DFT results

R3m NiS(02-21) on Pa-3 PtAs2(110) by r2SCAN+rVV10 with HSE06 band edges (remark: this method failed a lab check: a barrier's change between two metals on one substrate) -> hole barrier 0.40 eV
a-Nb2Si2O9 gate dielectric on GaN by r2SCAN with hybrid band edges (remark: a learned potential made the glass; this method missed its lab check) -> hole barrier 1.865 eV
tetragonal Ta2Ni(110)/rhombohedral GeTe(11-20) by r2SCAN+rVV10 with HSE06 band edges (remark: this method failed a lab check: a barrier's change between two metals on one substrate) -> hole barrier -0.19 eV
PdSb2 on BAs(001) by r2SCAN with HSE06 band edges (remark: this method failed its lab check) -> hole barrier 0.71 eV
amorphous Nb0.6Hf0.4O1.4N0.6 on GaN by r2SCAN with hybrid band edges (remark: a learned potential made the glass; this method missed its lab check) -> hole barrier 0.036 eV
NaCl-type ThGe(100)/orthorhombic LaAsTe(101) by r2SCAN+rVV10 with HSE06 band edges (remark: this method failed a lab check: a barrier's change between two metals on one substrate) -> hole barrier 0.28 eV
a-Ti0.8Al0.2O1.9 gate dielectric on 4H-SiC by r2SCAN with hybrid band edges (remark: a learned potential made the glass; this method missed its lab check) -> hole barrier 2.13 eV
cubic TiRu(110)/rhombohedral GeTe(11-20) by r2SCAN+rVV10 with HSE06 band edges (remark: this method failed a lab check: a barrier's change between two metals on one substrate) -> hole barrier 0.17 eV